DFT results

According to HSE06, lanthanum incorporated on the hafnium sublattice next to zirconium incorporated on the hafnium sublattice in monoclinic HfO$_2$ (space group P2$_1$/c, no. 14) (net spin 2 μB at charge +1 and 1 μB at charge 0) (remark: the host also self-traps holes; such energies were too low in their lab check) has a vertical excitation energy from the VBM to the defect level, initial charge state +1 of 1.82 eV.